Simulation summary

Calculations on triclinic K1 Li16 S32 Tl15 Zn16 (P1) with DFT-r2SCAN yield a computed band gap of 2.29 eV.